Simulation summary

DFT (r2SCAN) run on nitrogen-on-oxygen substitutional defect in amorphous indium-gallium-zinc oxide (In:Ga:Zn molar ratio of 1:4:1), EF = EC, with ½N₂ and ½O₂ as reference states (remark: a learned potential made the glass; not checked against measurements, and a related check on crystals missed; a single hole may be bound too weakly) finished: standard deviation over sites of the formation energy (charge 0) = 0.18 eV